Calculated properties

Within PBEsol, Li4OBr2 [I4/mmm, No. 139] (+2% biaxial strain in the (110) plane, other dimensions held) is found to have a calculated band-gap energy of 4.37 eV.

CaAlF6 [Fm-3m] was studied in AM05, where its calculated band-gap energy equals 0.00 eV.

C6H8B2O4 [P-1, No. 2] was studied in GW (G0W0@r2SCAN), where its calculated band-gap energy equals 5.79 eV.

Within r²SCAN, Ir7Nb5 [Pmm2, No. 25] (at 4 GPa) is found to have a calculated band-gap energy of 0.00 eV.